First-principles data

When B diffusion along the Σ3 (110) twist grain boundary in bcc W is calculated with DFT-PBEsol (remark: the same calculation in r2SCAN missed its lab check), the segregation energy from the W lattice interior, most stable bulk site as reference (negative = stable segregation) is -1.58 eV.